compound, case, functional, d(Zn–S) for the bond to the leaving group [angstrom], imaginary frequency magnitude [cm-1]
"first transition structure for solution-phase (water) oxidation of the Zn–S linkage of Zn(OH)(H₂O)₂–SH, a cluster model of ZnS, by Br₂", "3 further explicit waters, etchant at 1 mol/L, multistep oxidation; at this point: S-Br forms", B3LYP-D4/C-PCM, 2.287, 81